Simulation summary

We ran r²SCAN on TlCuTa2Se4 [R3m] and found that its cell volume per atom is 21.1 Å³/atom. When KPt2Se3 [R-3m] is calculated with r²SCAN, the cell volume per atom is 25.8 Å³/atom. When Rb2Cu2GeS4 [C222] is calculated with rev-vdW-DF2, the cell volume per atom is 24.6 Å³/atom. When Li5AgAs2 [R-3m] is calculated with HSE, the cell volume per atom is 17.1 Å³/atom.